r2SCAN predicts that crystalline W3Zn on an a-HfSiO4 substrate, with 2 interfacial O atoms per nm² (remark: a learned potential made the glass) has a separated-electrode WF of 4.688 eV and a work of separation W_sep without relaxation of 1.729 J m⁻².

r2SCAN predicts that SrTi on amorphous Al2O3 (remark: a learned potential made the glass) has a separated-electrode WF of 2.590 eV and a work of separation W_sep without relaxation of 2.537 J m⁻².

r2SCAN gives Ca3Ru on amorphous HfO2 (remark: a learned potential made the glass) a separated-electrode WF of 2.796 eV.

r2SCAN gives crystalline HfC on an a-Al2O3 substrate, with 7 interfacial O atoms per nm² (remark: a learned potential made the glass) a separated-electrode WF of 4.801 eV.

r2SCAN gives Mn3Mo on an a-HfO2 substrate (remark: a learned potential made the glass) a separated-electrode WF of 4.071 eV and a work of separation W_sep without relaxation of 2.953 J m⁻².

r2SCAN predicts that BaRu on amorphous Al2O3 (remark: a learned potential made the glass) has a separated-electrode WF of 2.244 eV and a work of separation W_sep without relaxation of 1.715 J m⁻².

r2SCAN gives BaSi3 on an a-ZrO2 substrate (remark: a learned potential made the glass) a separated-electrode WF of 2.386 eV and a work of separation W_sep without relaxation of 1.526 J m⁻².

r2SCAN predicts that crystalline W3Al on an a-HfO2 substrate (remark: a learned potential made the glass) has a separated-electrode WF of 4.192 eV and a work of separation W_sep without relaxation of 3.153 J m⁻².

r2SCAN predicts that AgW on an a-ZrO2 substrate (remark: a learned potential made the glass) has a separated-electrode WF of 3.959 eV and a work of separation W_sep without relaxation of 0.899 J m⁻².

r2SCAN gives crystalline Ta3AlC4 on amorphous HfO2 with 7 O/nm² between them (remark: a learned potential made the glass) a separated-electrode WF of 5.379 eV.

r2SCAN predicts that largely disordered WY on an a-HfO2 substrate, with 7 interfacial O atoms per nm² (remark: a learned potential made the glass) has a separated-electrode WF of 3.167 eV.

r2SCAN predicts that crystalline V3Al on an a-HfO2 substrate, with 7 interfacial O atoms per nm² (remark: a learned potential made the glass) has a separated-electrode WF of 4.981 eV and a work of separation W_sep without relaxation of 2.685 J m⁻².

r2SCAN predicts that crystalline Nb3MoC4 on amorphous ZrO2 with 4.5 O/nm² between them (remark: a learned potential made the glass) has a separated-electrode WF of 5.216 eV.

r2SCAN predicts that crystalline TaZr on amorphous HfO2 with 7 O/nm² between them (remark: a learned potential made the glass) has a separated-electrode WF of 3.607 eV and a work of separation W_sep without relaxation of 2.886 J m⁻².

r2SCAN gives Ni3Os on amorphous ZrO2 (remark: a learned potential made the glass) a separated-electrode WF of 4.342 eV and a work of separation W_sep without relaxation of 2.042 J m⁻².

r2SCAN gives crystalline VN on amorphous HfO2 (remark: a learned potential made the glass) a separated-electrode WF of 3.370 eV and a work of separation W_sep without relaxation of 1.685 J m⁻².

r2SCAN gives Tc3Ba on an a-Al2O3 substrate (remark: a learned potential made the glass) a separated-electrode WF of 2.236 eV and a work of separation W_sep without relaxation of 1.284 J m⁻².

r2SCAN gives crystalline Ta3Zn on an a-ZrO2 substrate (remark: a learned potential made the glass) a separated-electrode WF of 4.398 eV and a work of separation W_sep without relaxation of 3.653 J m⁻².

r2SCAN predicts that crystalline Ni3Pt on an a-ZrO2 substrate, with 7 interfacial O atoms per nm² (remark: a learned potential made the glass) has a separated-electrode WF of 6.133 eV and a work of separation W_sep without relaxation of 2.303 J m⁻².

r2SCAN predicts that crystalline RuW on an a-HfO2 substrate, with 4.5 interfacial O atoms per nm² (remark: a learned potential made the glass) has a separated-electrode WF of 5.419 eV and a work of separation W_sep without relaxation of 2.647 J m⁻².

r2SCAN predicts that Ir3Y on an a-HfSiO4 substrate (remark: a learned potential made the glass) has a separated-electrode WF of 2.843 eV and a work of separation W_sep without relaxation of 1.582 J m⁻².

r2SCAN predicts that MoPd on an a-HfO2 substrate (remark: a learned potential made the glass) has a separated-electrode WF of 4.372 eV and a work of separation W_sep without relaxation of 1.539 J m⁻².

r2SCAN predicts that crystalline Cr on amorphous HfSiO4 with 7 O/nm² between them (remark: a learned potential made the glass) has a separated-electrode WF of 5.477 eV and a work of separation W_sep without relaxation of 1.016 J m⁻².

r2SCAN gives crystalline Mo3Cd on an a-ZrO2 substrate, with 4.5 interfacial O atoms per nm² (remark: a learned potential made the glass) a separated-electrode WF of 5.211 eV and a work of separation W_sep without relaxation of 2.699 J m⁻².